the reactant complex of the gas-phase protolysis TaF5 + CH3SH → Ta(CH3S)F4 + HF, singlet by ωB97X-D3(BJ) → hydrogen–fluorine distance for the bond that the reaction forms 2.75 angstrom, Mayer bond order of the H–F bond formed in the reaction 0.00
activated complex in the gas-phase protolytic reaction between SiF2(NH2)2 and NH3 that yields SiF(NH2)3 and HF, singlet reaction channel by ωB97X-D3(BJ) → H···F separation in the nascent bond 1.21 angstrom, H–F Mayer bond order (forming bond) 0.42